We ran r2SCAN+rVV10 on an unsupported (110) nanosheet comprising 8 cationic layers of orthorhombic Pca21-Hf₀.₅Zr₀.₅O₂ ([001] polar axis, layer-by-layer Hf/Zr ordering, adsorbate-free (2×1) cell) (remark: not checked against measurements) and found that its polar displacement in the film's middle as a share of the bulk's (along the bulk's direction) is 97 %, its polar displacement of the cations relative to the anions in the film's middle (in-plane magnitude) is 0.281 Å and its polar displacement of the cations relative to the anions in the film's middle (out-of-plane magnitude) is 0.000 Å.

We ran r2SCAN+rVV10 on an unsupported (011) nanosheet comprising 8 cationic layers of orthorhombic Pca21-ZrO₂ (polarization along c, 2 OH⁻ adsorbed on the positive surface and 2 H⁺ on the negative surface per 38 Å² cell) (remark: not checked against measurements) and found that its polar displacement in the film's middle as a share of the bulk's (along the bulk's direction) is 190 %, its polar displacement of the cations relative to the anions in the film's middle (in-plane magnitude) is 0.377 Å and its polar displacement of the cations relative to the anions in the film's middle (toward the positive face) is 0.398 Å.